DFT results

Fr5InTe4 (space group P-42m)
functional: r2SCAN+rVV10
shear modulus: 3 GPa
Young's modulus: 9 GPa

SnS₃ (space group No. 11)
functional: r2SCAN+rVV10
shear modulus: 9 GPa
Young's modulus: 24 GPa

Cu₁₅O₁₂(AsO₄)₂ (space group No. 12)
functional: r²SCAN
shear modulus: 34 GPa
Young's modulus: 95 GPa

W₂Ni₃Si (space group No. 194)
functional: r²SCAN
shear modulus: 160 GPa
Young's modulus: 405 GPa

BeAlAsTe (space group R3m)
functional: r²SCAN
shear modulus: 43 GPa
Young's modulus: 106 GPa

LiCuO₂ (space group No. 166)
functional: r2SCAN+U
shear modulus: 82 GPa
Young's modulus: 204 GPa

LaCoN (space group No. 131)
functional: r²SCAN
shear modulus: 56 GPa
Young's modulus: 146 GPa

delafossite copper(I) ferrite
functional: r2SCAN+U+rVV10
shear modulus: 52 GPa
Young's modulus: 141 GPa